With r²SCAN+rVV10, we obtain for tetragonal ordered Mg0.25Cd0.75Se (space group I-42m, No. 121) a formation enthalpy of -0.91 eV/atom. Calculations on tetragonal ordered ZnTe0.5Se0.5 (space group I-42d, No. 122) with r²SCAN+rVV10 yield a formation enthalpy of -0.67 eV/atom. With r2SCAN, we obtain for Pt31WS32 (space group Imm2) a formation enthalpy of -0.50 eV/atom. With r2SCAN, we obtain for monoclinic KNa3O5W (space group C2/m, No. 12) a formation enthalpy of -2.17 eV/atom. Calculations on monoclinic Mo10O30Tl3 (space group C2/m, No. 12) with r2SCAN yield a formation enthalpy of -2.00 eV/atom. With r²SCAN+U, we obtain for Sr2CrO4 (space group I4/mmm) a formation enthalpy of -2.80 eV/atom. With r2SCAN, we obtain for tetragonal CaP2Rh2 (space group I4/mmm, No. 139) a formation enthalpy of -1.06 eV/atom. Calculations on monoclinic GaO9V3 (space group C2/c, No. 15) with r²SCAN+U yield a formation enthalpy of -2.27 eV/atom. Calculations on Ba3Si6O9N4 (space group P3) with r2SCAN yield a formation enthalpy of -2.64 eV/atom. With r²SCAN+rVV10, we obtain for rhombohedral Bi4CdGa4S (space group R3m, No. 160) a formation enthalpy of -0.14 eV/atom. With r²SCAN+rVV10, we obtain for Pd8OsSe15 (space group R3) a formation enthalpy of -0.17 eV/atom. Calculations on In4Se3S2 (space group C2/m) with r²SCAN+rVV10 yield a formation enthalpy of -0.64 eV/atom. Calculations on rhombohedral PSe2Zr2 (space group R-3m, No. 166) with r²SCAN+D4 yield a formation enthalpy of -1.57 eV/atom. Calculations on orthorhombic Ac3O7U (space group Cmcm, No. 63) with HSE06 yield a formation enthalpy of -3.64 eV/atom. With r2SCAN, we obtain for CsSr2Nb3O10 (space group P4/mmm) a formation enthalpy of -3.07 eV/atom. With r2SCAN, we obtain for triclinic Nb48PSi15 (space group P1, No. 1) a formation enthalpy of -0.50 eV/atom.